First-principles data

the Σ57 (445)[1-10] symmetric tilt grain boundary in bcc Mo was studied in LAK + Landauer transport (remark: the same calculation in r2SCAN missed its lab check), where its specific resistance equals 0.782 fΩ m², its mean electron reflection probability equals 47.6 % and its Landauer conductance per area equals 0.6084 ×10¹⁵ S/m². The band of the N-H stretch of weakly hydrogen-bonded NH bonded to two Si (one mode per cell) at the reacting site before the step N-H* + Hf(NMe2)4 → N-Hf(NMe2)3* + HNMe2 on β-phase Si3N4 (0001) surface with areal densities of 6.0 NH2/nm² and 6.0 NH/nm² (supercell cross-section 1.5 nm²) was studied in r²SCAN+rVV10 (remark: such values missed their lab check in r2SCAN+rVV10; rough for a hydrogen-bonded group), where its anharmonic wavenumber (Morse estimate) equals 3221 cm-1. an isolated Al2O3(100) slab of 6 cation layers built from the θ phase (C2/m) (indexed on a 11.8 × 2.9 × 5.6 Å cell, 2×1 cell, with 1 × (O added as a peroxide) on each face per 33 Å² cell) was studied in LDA on r²SCAN+rVV10 geometries (remark: not checked against measurements), where its surface energy (mean of both faces, relative to the crystal and free O2 at 0 K) equals 1.2 J/m², its energy relative to the bulk α (corundum, R-3c) phase and free O2 at 0 K equals 328.9 meV per cation, its energy of the crystal that it was cut from relative to the bulk α (corundum, R-3c) phase equals 127.8 meV per cation, its energy change from the bare film (per O added as a peroxide, taking up O2, negative if favorable) equals 0.556 eV and its magnitude of the difference between its faces' vacuum levels equals 0.00 eV. Within HSE06 on r²SCAN geometries, a Zn atom (neighbours O at 1.89, 1.94 and 2.02 Å; nearest metal In at 3.04 Å; 1.84 Å from the defect) at an O vacancy (charge +1; the missing O was bonded to 2 In and 2 Zn; nearest metals Zn at 1.8 Å, In at 2.2 Å, In at 2.5 Å, Zn at 2.6 Å and Ga at 3.3 Å) in amorphous In-Ga-Zn-O (In:Ga:Zn = 1:1:2) (remark: not checked against measurements; a learned potential made the glass; the isotropic part lacks core polarization; this form is never the stable one in HSE06) is found to have an isotropic ⁶⁷Zn hyperfine coupling of 133 MHz, a principal ⁶⁷Zn hyperfine value (smallest in size) of 124 MHz, a principal ⁶⁷Zn hyperfine value (middle in size) of 128 MHz and a principal ⁶⁷Zn hyperfine value (largest in size) of 148 MHz. Within r²SCAN+rVV10, Ga-substituted wurtzite Al0.67Sc0.33N (8.33% cation-site substitution) ((0001) film, εxx = εyy = -3%, single SQS cell (Al28Sc16Ga4N48), lowest unconstrained switching pathway found, 48 f.u. switched) (remark: not checked against measurements) is found to have a switching barrier of 71.9 meV per formula unit. the Al(CH3)2 + TaCl5 → Al(CH3)2Cl + TaCl4 reaction with all species adsorbed on Al-terminated Al3Ta(110) was studied in harmonic transition-state theory on RPBE//rev-vdW-DF2, where its log10 of the forward rate constant in s⁻¹ (200 °C, per site at unit coverages) equals 9.1, its log10 of the forward rate constant in s⁻¹ (300 °C, per site at unit coverages) equals 9.7 and its log10 of the forward rate constant in s⁻¹ (400 °C, per site at unit coverages) equals 10.1. the gas-phase reaction RuCp2 + Si(OH)4 → Ru(OSi(OH)3)Cp + CpH (second reactant: a molecular model of a silanol, in a model with no Si-H; surface modeled: silica) was studied in PBE0-D3(BJ)//ωB97X-D3(BJ) (remark: not checked against measurements; the saddle lies below the separated products), where its activation enthalpy at 298 K (from separated reactants, singlet path) equals 179.2 kJ/mol. Within r²SCAN + a wind-force scattering model, the Pd solute–vacancy exchange jump into a neighboring Ru site of Ru [No. 194] (jump distance 2.64 Å, fractional displacement (0.33, 0.67, 0.5)) (remark: this method missed its lab check; the calculated sign isn't robust; its sign is often wrong in transition metals) is found to have an electron-wind coefficient K, the wind's effective charge times the resistivity (negative if pushed along the electron flow) (current along the jump) of 9 μΩ cm, an electron-wind coefficient K, the wind's effective charge times the resistivity (negative if pushed along the electron flow) (current along c) of 4 μΩ cm and an electron-wind coefficient K, the wind's effective charge times the resistivity (negative if pushed along the electron flow) (current across c) of 17 μΩ cm.